Simulation summary

gas-phase dissociative ionization e⁻ + Hf(NEtMe) → Hf + NEtMe⁺ (rearranged) + 2 e⁻
functional: r2SCAN-D4//ωB97X-D3(BJ)
remark: not checked against measurements; an atom's spin-orbit lowering may be too small
0 K thermochemical threshold energy: 9.18 eV

N2H4* → 2 NH2* on acac-precovered Rh(111) (1.3 acac/nm²), 1.57 nm² cell, acac: acetylacetonate
functional: optB88-vdW//rev-vdW-DF2
remark: the same calculation in rev-vdW-DF2 missed its lab check on clean surfaces' barriers; the clean surface's cell may differ in width
ΔΔE_TS (covered − clean, each vs. gas phase): -0.15 eV

elementary step CH3O* + * → CH3* + O* on TaSi2(10-12) with Si termination
functional: harmonic transition-state theory on rev-vdW-DF2
remark: this method missed its lab check on barriers; the surface itself rearranges; a structure isn't fully relaxed
log10 of the site-normalized backward rate constant in s⁻¹ at unit coverages, 300 °C: -8.2

elementary step MoOI2* → MoI2* + O* on Si-terminated MoSi2(10-11) (hexagonal phase)
functional: optB88-vdW//rev-vdW-DF2
remark: the same calculation in rev-vdW-DF2 missed its lab check
activation energy (Ea) relative to the adsorbed reactant state: 1.01 eV

gaseous Ru(NMe2)3, name: tris(dimethylamido)ruthenium
functional: ωB97M-V//ωB97X-D3(BJ)
remark: not checked against measurements; spin-contaminated
ionisation energy (vertical): 7.12 eV

nitrogen occupying one sulfur site in a single layer of 2H-MoS2 in vacuum with both in-plane lattice constants expanded by 2%
functional: DFT-HSE06
remark: such sites, shapes and spins missed their lab check
total spin moment, charge state -1: 0.0 Bohr magnetons
N–Mo bond length to the nearest neighbor (q = -1): 2.01 Å
QB(N) at q = -1: -1.18 e

otherwise H-passivated (110) surface of Ge, band of the Ge-H stretch of GeH bonded to two Ge (one mode per cell) at the reacting site after the step GeH3* → GeH* + H2(g) (at two bonded surface atoms (Ge-GeH3 and Ge-H)), slab model with a cell area of 1.4 nm²
functional: r2SCAN+rVV10
remark: not checked against measurements; this method's intensities are noisy on Si and Ge, and weak ones by twofold or more; the product may have lower forms
infrared intensity per cell for polarization perpendicular to the surface: 7.7 km/mol

Pt2CuIn [P4/mmm], r2SCAN-relaxed structure
functional: LAK + Boltzmann transport with a constant mean free path
remark: the same calculation in r2SCAN missed its lab check
ordinary low-field Hall coefficient RH for B ∥ a at 295 K (negative for electrons): 1.47 ×10⁻¹⁰ m³/C
ordinary part of the weak-field Hall coefficient at 295 K for H//c (RH < 0 if electron-like): 7.69 ×10⁻¹⁰ m³/C
295 K ordinary Hall coeff. (low field, avg. over directions, − for electrons, + for holes): 3.54 ×10⁻¹⁰ m³/C